Al(CH2CHCH2)I2 adsorbed on IrAl(110) exposing both Al and Ir atoms by rev-vdW-DF2 → maximum Al–I bond distance in the adsorbate 2.90 angstrom